compound; space group; case; method; result
Rb4AsBr3; P2_1, No. 4; -; r2SCAN+rVV10; E_form -1.60 eV atom⁻¹
Al4RhF15; R-3c, No. 167; (11-20) slab; DFT (r2SCAN); E_surf 1.11 J/m2
Ac2NTe; P4/nmm, No. 129; -; DFT (r2SCAN); E_form -1.55 eV atom⁻¹
Sc6WN8; Fmm2, No. 42; -; hybrid DFT (HSE06); calculated minimum direct band gap 1.55 eV
Th2Ni2Bi; P4/mbm, No. 127; (211) slab, spin polarisation off; DFT (r2SCAN); electron work function 3.33 eV
InSiSe3; R-3, No. 148; -; hybrid DFT (HSE06); "calculated minimum direct band gap 2.10 eV; calculated electronic band gap Eg with SOC included 1.66 eV"
Cd4Te2SeS; Pm; -; hybrid DFT (HSE06); calculated band gap 0.98 eV
Ca2Rh2Al; Immm; -; DFT (r2SCAN); "elongation of the equilibrium crystal habit 1.04; flatness of the equilibrium crystal shape 1.28; Wulff area ratio A_{hkl}/A_total for the dominant form 31 %; mean surface energy of the equilibrium morphology 1.09 J/m2; formation energy of a 5-nanometer particle -0.493 eV atom⁻¹; sphericity (Wulff construction) 0.94"
ordered BiCd0.5Zn0.5O2Cl; Pm, No. 6; -; r2SCAN+D4; volumetric mass density 6.71 g/cm3
Ti20PtCu16P24Te8; P-3m1, No. 164; -; DFT (r2SCAN); E_form -0.77 eV atom⁻¹
La2WO6; P2_12_12_1, No. 19; -; DFT (r2SCAN); bulk modulus B0 119 GPa
LiCoH3; Pm-3m, No. 221; -; DFT (r2SCAN); "elastic shear modulus 70 GPa; Young's modulus 169 GPa"